ωB97X-D3(BJ) run on gaseous Hhfac⁺, doublet, cation of: hexafluoroacetylacetone (enol) finished: Hirshfeld ρs(CH group) = 0.56, Hirshfeld Nα − Nβ for the O atom bearing no H = 0.17